the reaction CH3NH2* → CH3* + NH2* on Si-terminated PtSi(011) (axes b < a < c) was studied in rev-vdW-DF2 (remark: not checked against measurements), where its energy change of the surface reaction, each species adsorbed on its own equals -1.25 eV.